formula & symmetry & method & result \\
\hline
Li2Zn2Se3 & R-3m & HSE06+D3 & calculated minimum direct band gap 2.47 eV; density ρ 4.61 g/cm3; signed distance to the hull of all other phases (positive above) 87 meV per atom \\
Na$_2$PdCl$_6$ & No. 162 & hybrid DFT (HSE06) & calculated minimum direct band gap 2.38 eV \\
La$_2$CeO$_5$ & No. 166 & hybrid DFT (HSE06) & calculated minimum direct band gap 3.67 eV \\
CsBi$_2$CuS$_4$ & No. 36 & r2SCAN+rVV10 & calculated minimum direct band gap 0.70 eV \\